Simulation summary

| crystal | symmetry | case | theory | remark | result |
|---|---|---|---|---|---|
| HfTi₃C₃N | R3m | ε_biax = -1.5% in the (0001) plane, all other strains zero | LAK | - | DOS near EF (about ±0.2 eV) 0.158 states/eV per atom |
| BiTe (bismuth monotelluride) | F4̄3m | - | PBE+D3 | - | DOS near EF (about ±0.2 eV) 0.793 states/eV per atom; average Fermi velocity 6.510 10⁵ m/s; E − E(P3̄m1) 462.5 meV/atom |
| In₂NP | P3m1 | uniaxial strain ε = +0.8% along [11̄00] | PBE+D3 | - | DOS near EF (about ±0.2 eV) 0.124 states/eV per atom; strain energy per atom 0.301 meV/atom; axial stress under uniaxial loading (tensile positive) 0.629 GPa |
| NbMoO5 | Amm2 | - | GGA-PBE | - | DOS near EF (about ±0.2 eV) 0.261 states/eV per atom; spin polarization around the Fermi energy 19.28 %; largest local magnetic moment (spin contribution) 0.297 Bohr magnetons |
| LaCd₄ | I4/mmm | shear strain of +5.4% between the [100] and [001] directions | GGA-PBEsol | - | DOS near EF (about ±0.2 eV) 0.727 states/eV per atom; strain energy per atom 6.105 meV/atom; τ 1.500 GPa |
| Pd₂GeSi | Pmn2₁ | -1% (010) biaxial strain | GGA-PBE | - | DOS near EF (about ±0.2 eV) 0.236 states/eV per atom |
| W₃Al | Immm | uniaxial strain ε = +2.4% along [001] | GGA-PBE | - | DOS near EF (about ±0.2 eV) 0.680 states/eV per atom; average Fermi velocity 3.916 10⁵ m/s; strain energy per atom 7.091 meV/atom; axial stress under uniaxial loading (tensile positive) 6.038 GPa |
| ScTaCdAs | Pmmn | - | r²SCAN | - | DOS near EF (about ±0.2 eV) 0.559 states/eV per atom |
| Ag₂Sb | P4/nmm | - | GGA-PBEsol | - | DOS near EF (about ±0.2 eV) 0.369 states/eV per atom |
| ZnPbS₂ | P4mm | - | r²SCAN | doubtful | DOS near EF (about ±0.2 eV) 0.079 states/eV per atom |
| TiTaRuCo | P4mm | - | r²SCAN | - | DOS near EF (about ±0.2 eV) 0.488 states/eV per atom; average Fermi velocity 3.531 10⁵ m/s; spin polarization around the Fermi energy 47.76 %; largest local magnetic moment (spin contribution) 1.636 Bohr magnetons |
| P₄As | I4/mmm | - | AM05 | - | DOS near EF (about ±0.2 eV) 0.356 states/eV per atom |
| Pt₃PdGeSi₃ | Pm | -0.5% (100) biaxial strain | GGA-PBE | - | DOS near EF (about ±0.2 eV) 0.250 states/eV per atom; strain energy per atom 0.546 meV/atom; average in-plane stress (tensile positive) -1.163 GPa |
| PdCu5 | C2/m | +1.6% biaxial strain in the (010) plane | GGA-PBE | - | DOS near EF (about ±0.2 eV) 0.329 states/eV per atom; strain energy per atom 4.322 meV/atom; average in-plane stress (tensile positive) 3.494 GPa |
| Fe₂Co₃Ni₃ | Pmmm | uniaxial strain ε = -2.4% along [100] | GGA-PBE | - | DOS near EF (about ±0.2 eV) 0.839 states/eV per atom; spin polarization around the Fermi energy -62.79 %; largest local magnetic moment (spin contribution) 2.705 Bohr magnetons; strain energy per atom 2.552 meV/atom; axial stress under uniaxial loading (tensile positive) -2.906 GPa |
| Ru₂Ir₂Co | R3m | - | BLYP | - | DOS near EF (about ±0.2 eV) 1.118 states/eV per atom; spin polarization around the Fermi energy -9.13 %; largest local magnetic moment (spin contribution) 1.288 Bohr magnetons |
| FePtCoNi | Pmmm | - | GGA-PBE | doubtful | DOS near EF (about ±0.2 eV) 0.708 states/eV per atom |
| PtNi₃Al₄ | R3 | - | GGA-PBE | doubtful | DOS near EF (about ±0.2 eV) 0.257 states/eV per atom |
| Mn₂FePtNi₄ | Pmm2 | - | r²SCAN | - | DOS near EF (about ±0.2 eV) 0.590 states/eV per atom; spin polarization around the Fermi energy -38.41 %; largest local magnetic moment (spin contribution) 3.641 Bohr magnetons |
| C49 hafnium disilicide | - | - | LDA | - | DOS near EF (about ±0.2 eV) 0.214 states/eV per atom; E − E(Fddd) -58.06 meV/atom |
| Sr₂TiTaO₆ | P4/mmm | under uniaxial strain of +3% in the [100] direction, other dimensions fixed | PBE+rVV10L | - | DOS near EF (about ±0.2 eV) 0.235 states/eV per atom |
| GeVCSn | P3m1 | - | GGA-PBEsol | - | DOS near EF (about ±0.2 eV) 0.665 states/eV per atom; average Fermi velocity 2.715 10⁵ m/s; spin polarization around the Fermi energy -20.04 %; largest local magnetic moment (spin contribution) 1.049 Bohr magnetons |
| bcc indium | - | under uniaxial strain of +2% in the [111] direction, other dimensions fixed | BLYP | - | DOS near EF (about ±0.2 eV) 0.542 states/eV per atom; average Fermi velocity 11.80 10⁵ m/s; strain energy per atom 0.205 meV/atom; axial stress under uniaxial loading (tensile positive) 0.281 GPa |
| W2MoC3 | P-6m2 | +2% uniaxial strain along [11-20] | MS2 | - | DOS near EF (about ±0.2 eV) 0.174 states/eV per atom |
| TiVFe₂ | P4/mmm | - | GGA-PBEsol | - | DOS near EF (about ±0.2 eV) 0.941 states/eV per atom; average Fermi velocity 2.492 10⁵ m/s; spin polarization around the Fermi energy 58.54 %; largest local magnetic moment (spin contribution) 0.512 Bohr magnetons |
| HfZr3Si4 | Pm | - | MS2 | - | DOS near EF (about ±0.2 eV) 0.238 states/eV per atom |
| TaS₂ (tantalum disulfide) | R3̄m | -1% (0001) biaxial strain | vdW-DF-C09 | - | DOS near EF (about ±0.2 eV) 0.459 states/eV per atom; strain energy per atom 2.339 meV/atom; average in-plane stress (tensile positive) -2.151 GPa |
| PtNi₃SiGe₃ | Pm | - | GGA-PBEsol | - | DOS near EF (about ±0.2 eV) 0.302 states/eV per atom |
| AlB2-type hafnium diboride | - | under uniaxial strain of +3% in the [0001] direction, other dimensions fixed | GGA-PBE | - | DOS near EF (about ±0.2 eV) 0.097 states/eV per atom; strain energy per atom 11.49 meV/atom; axial stress under uniaxial loading (tensile positive) 12.38 GPa |
| CoPt₂RuSi₄ | Pm | - | r²SCAN | - | DOS near EF (about ±0.2 eV) 0.175 states/eV per atom; spin polarization around the Fermi energy 19.99 %; largest local magnetic moment (spin contribution) 0.270 Bohr magnetons |
| Co2Ag2AlAs | P3m1 | +1.5% uniaxial strain along [0001] | GGA-PBE | - | DOS near EF (about ±0.2 eV) 0.727 states/eV per atom; strain energy per atom 0.738 meV/atom; axial stress under uniaxial loading (tensile positive) 0.739 GPa |
| TaWC2 | R-3m | +3.6% uniaxial strain along [0001], other dimensions held | GGA-PBEsol | - | DOS near EF (about ±0.2 eV) 0.395 states/eV per atom; average Fermi velocity 7.360 10⁵ m/s |